Task: estimate the PET-MAD corrected by r2SCAN, by classical dynamics result for Ag₁₀O₁₃Si₄ in P1̄, No. 2 (remark: an upper limit).
Answer: log tracer diffusion coefficient of Ag (or its upper limit) at 600 K in the perfect crystal -8.09 log₁₀ of cm²/s and log10 of Ag's ionic conductivity (or its upper limit) at 600 K in the perfect crystal, in dynamics under a potential corrected by DFT -2.69 S/cm

Q: What does r2SCAN give for the (1 0 0) surface of GaMo₄Ta in Cmmm, No. 65?
A: The work function is 4.64 eV.

Task: estimate the HSE06 result for MnO₅Ti₂ in Pbam, No. 55.
Answer: calculated least direct gap 3.08 eV

Q: What does TDDFT on the F centre (PBE0, in an embedded cluster) give for Rb2MgCl4 in I4/mmm?
A: The mean energy of the F centre's absorption band by TDDFT is 2.67 eV, the photon energy of the lowest part of the F centre's band by TDDFT is 2.48 eV and the splitting of the F centre's band by TDDFT is 0.29 eV.